Calculated properties

LaBi3Te6 [P21/m] was studied in r²SCAN+rVV10, where its Pugh's ductility index (B/G) equals 2.39, its longitudinal acoustic velocity equals 2.68 km s⁻¹, its shear wave velocity equals 1.39 km s⁻¹, its average sound velocity equals 1.55 km s⁻¹, its Debye temperature equals 141 K and its minimum lattice thermal conductivity equals 0.28 W m⁻¹ K⁻¹.
V5Se8 [C2/m] was studied in r2SCAN, where its compression modulus equals 64 GPa.
Within r2SCAN, MgAu8In2 [C2/m] is found to have a real part of the dielectric function at 633 nm of -20 and an imaginary part of the dielectric constant at a wavelength of 633 nm of 15.
Within r2SCAN, Dy2O2S [P-3m1] is found to have a Pugh's ductility index (B/G) of 1.82, a longitudinal acoustic velocity of 5.38 km s⁻¹, a shear wave velocity of 3.03 km s⁻¹, an average sound velocity of 3.37 km s⁻¹, a Debye temperature of 396 K and a minimum lattice thermal conductivity of 0.99 W m⁻¹ K⁻¹.
Ba6SeS3Br2 [C2/m] was studied in r²SCAN+rVV10, where its unscreened Drude plasma frequency ħω_p equals 3.29 eV, its lowest of the three principal unscreened plasma energies equals 3.20 eV, its position of the lowest plasmon resonance equals 1.66 eV, its width of the transparency window above the plasmon equals 2.18 eV, its solar-weighted absorptance of an optically thick sample equals 62 % and its daylight transmittance of a 10 nm film equals 97 %.
Pr5Co19B6 [P6/mmm] was studied in r2SCAN, where its minimum Co–B interatomic distance equals 2.06 Å, its d_NN(Co–Co) equals 2.45 Å and its minimum Pr–Co interatomic distance equals 2.92 Å.
La3CoSiS7 [P63] was studied in r2SCAN, where its ΔH_f equals -1.85 eV per atom.
Within r2SCAN, La3Au8Ga3 [C2/m] is found to have an average QTAIM atomic volume of La of 21.1 Å³, an average QTAIM atomic volume of Au of 23.6 Å³ and an average QTAIM atomic volume of Ga of 14.8 Å³.
Sr4TlSn3 [Pmm2] was studied in r2SCAN, where its ε_2^inter(0.5 eV) equals 7.6, its ε_2^inter(0.75 eV) equals 9.1, its ε_2^inter(1 eV) equals 7.4, its ε_2^inter(1.25 eV) equals 8.8, its ε_2^inter(1.5 eV) equals 10 and its ε_2^inter(2 eV) equals 16.
Within r2SCAN, NiRu2Ir2 [C2/c] is found to have a Fermi-level DOS projected onto Ni 3d orbitals (per eV per Ni atom) of 1.26, a Fermi-level DOS projected onto Ru 4d orbitals (per eV per Ru atom) of 1.00 and a Fermi-level DOS projected onto Ir 5d orbitals (per eV per Ir atom) of 0.85.
Zr4Ru5In [P4/mmm] was studied in r2SCAN, where its Fermi-level DOS projected onto Zr 4d orbitals (per eV per Zr atom) equals 0.15, its Fermi-level DOS projected onto Ru 4d orbitals (per eV per Ru atom) equals 0.19, its Fermi-level DOS projected onto In 5s orbitals (per eV per In atom) equals 0.005 and its Fermi-level DOS projected onto In 5p orbitals (per eV per In atom) equals 0.16.
ScFeNi2C [P4/mmm] was studied in r2SCAN, where its average QTAIM atomic volume of Sc equals 10.1 Å³, its average QTAIM atomic volume of Fe equals 12.5 Å³, its average QTAIM atomic volume of Ni equals 12.9 Å³ and its average QTAIM atomic volume of C equals 8.9 Å³.
MnIn2PaO6 [R3] was studied in r²SCAN+U, where its calculated band gap with SOC equals 0.00 eV.
Within r2SCAN, Sr2Sc2Si2O [I4/mmm] is found to have an ω_p of 0.54 eV, an RMS Fermi velocity of 3.18 ×10⁵ m/s, an electrical resistivity times electron MFP of 668 ×10⁻¹⁶ Ω m², a lowest free-carrier plasma energy of 0.24 eV, a largest intraband plasma frequency of 0.64 eV and a product of resistivity and electron mean free path along the most favourable axis of 504 ×10⁻¹⁶ Ω m².
Li4ZnN3H3 [Imm2] was studied in HSE06, where its calculated minimum direct energy gap equals 3.49 eV and its calculated band gap with SOC equals 3.49 eV.
V2W3Mo2 [C2/m] was studied in r2SCAN, where its unscreened Drude plasma frequency ħω_p equals 6.46 eV, its lowest of the three principal unscreened plasma energies equals 5.98 eV, its position of the lowest plasmon resonance equals 10.89 eV, its LSPR quality factor −ε′/ε″ (λ = 633 nm) equals 0.03, its solar-weighted absorptance of an optically thick sample equals 36 % and its daylight transmittance of a 10 nm film equals 17 %.
ZrTiMo [Imma] was studied in r2SCAN, where its shear modulus of elasticity equals 36.5 GPa, its modulus of elasticity equals 101 GPa, its Poisson's ratio equals 0.38, its D_calc equals 7.04 g/cm^3, its bulk modulus equals 145 GPa and its universal anisotropy index A^U equals 1.2.
Pd4PtIn [Cmmm] was studied in r2SCAN, where its DOS at the Fermi level equals 0.90 per eV per atom.
BaEu2Mn2O7 [Cmcm] was studied in r²SCAN+U, where its ΔH_f equals -2.78 eV per atom.
Within r²SCAN+rVV10, RbKSiTe2S [C2/m] is found to have an average QTAIM charge of Rb of 0.80 e, an average QTAIM charge of K of 0.82 e, an average QTAIM charge of Si of 1.70 e, an average QTAIM charge of Te of -0.95 e and an average QTAIM charge of S of -1.43 e.
BaFe2(P2O7)F2 [Pmmn] was studied in r²SCAN+U, where its largest spin magnetic moment in an atom-centered sphere equals 3.45 μ_B and its altermagnetic stabilisation energy, min E_other − min E_AM equals -1.1 meV per magnetic atom.
Ag4Au4Ga [I4/mmm] was studied in r2SCAN, where its 450 nm reflectance equals 57 %, its 550 nm reflectance equals 77 %, its 633 nm reflectance equals 85 % and its 650 nm reflectance equals 86 %.
Within r2SCAN, Y2SiSe [C2/c] is found to have an ω_p of 1.89 eV, an RMS Fermi velocity of 5.13 ×10⁵ m/s, an electrical resistivity times electron MFP of 73.7 ×10⁻¹⁶ Ω m², a lowest free-carrier plasma energy of 1.72 eV, a largest intraband plasma frequency of 2.08 eV and a product of resistivity and electron mean free path along the most favourable axis of 61.1 ×10⁻¹⁶ Ω m².
Within r2SCAN, BaMgPdAl [R3m] is found to have a Fermi-level DOS projected onto Ba 5d orbitals (per eV per Ba atom) of 1.06, a Fermi-level DOS projected onto Pd 4d orbitals (per eV per Pd atom) of 0.24 and a Fermi-level DOS projected onto Al 3p orbitals (per eV per Al atom) of 0.88.